[HSE06 ΔSCF on r2SCAN+rVV10 geometries] α-cristobalite SiO2(101) with 2.4 OSiMe3 and 2.4 OH per nm², C atom (in C2H4O2; bonded to 3 H and C) of reacted acetic acid (turned into C3H7O2 (with CH3 from the slab, on Si)), coverage 0.61 per nm² (remark: not checked against measurements; one of several forms of this termination; other products may be lower): C 1s core-level shift (CLS) from the line of C with bonds to 3 H and to C in gas-phase AcOH = -1.74 eV